DFT results

Calculations on LaLuNSeF (No. 12) with DFT-r2SCAN yield an ω_max(Γ) of the simulation cell of 559.1 1/cm.

Calculations on In2SbGaAlAs5 (Cm) (+3% uniaxial strain along [001]) with DFT-PBEsol yield an E(ε) − E(0) of 3.785 meV atom⁻¹ and a σ_uniaxial (tensile > 0) of 1.596 GPa.

With r2SCAN+D3(BJ), we obtain for TiSn3S6Te2 (P3m1) (remark: without LO-TO splitting) a highest-frequency Γ mode without LO–TO splitting of 352 1/cm.

With DFT-PBEsol, we obtain for SrYScTe4 (No. 10) (+1.6% biaxial strain in the (001) plane) an E(ε) − E(0) of 3.472 meV atom⁻¹ and a mean biaxial stress (tension positive) of 0.989 GPa.

Calculations on Mg4S2SeTe (No. 38) with DFT-r2SCAN yield a lowest zone-center optical phonon frequency (negative if imaginary) of 52.49 1/cm.

Calculations on In2Al3As2Sb3 (R3m) (-1.5% biaxial strain in the (0001) plane) with DFT-HSE06 yield a lattice parameter a of 4.281 angstrom, a cell parameter along the c axis of 53.56 angstrom, a calculated density of 4.838 g/cm^3, an avg. NN distance rNN of 2.601 angstrom, a shortest In nearest-neighbour distance of 2.631 angstrom and a longest center-to-vertex distance in the In coordination polyhedron of 2.828 angstrom.

Calculations on MgAg2SnS4 (P-42m) with PET-OMAD-S (machine-learned potential) yield an atomic volume of 23 Å^3/atom.

Calculations on Be2Zn3S2Se3 (No. 160) with PET-OMat-S (machine-learned potential) yield a bulk elastic modulus of 66 GPa.

Calculations on HfRu2B2 (I4/mmm) (at 4 GPa) with DFT-r2SCAN yield a DOS within ~0.2 eV of EF of 0.563 states/eV per atom.

With PET-OMAD-S (machine-learned potential), we obtain for WV2SiC4 (No. 156) a Hill shear modulus of 65.50 GPa, an E_VRH of 178.7 GPa, a single-crystal elastic constant C11 of 317.7 GPa, a single-crystal elastic constant C12 of 161.2 GPa, a single-crystal elastic constant C13 of 166.6 GPa and a single-crystal elastic constant C33 of 354.2 GPa.

Calculations on W2Ni (I4/mcm) with AM05 yield an atomic volume of 14 Å^3/atom.

With DFT (LDA), we obtain for CaAlIn (No. 139) an atomic volume of 24 Å^3/atom.